4H-SiC, Cu$_{Si}$ center, 4H polytype, charge -1, spin 1, on the hexagonal site of Si, about C3v symmetry / DD-PBE0 on HSE06 geometries (remark: not fully relaxed) / spin population summed over all C atoms: 1.29 electrons / spin population summed over all Cu atoms: 0.57 electrons / spin population summed over all Si atoms: 0.14 electrons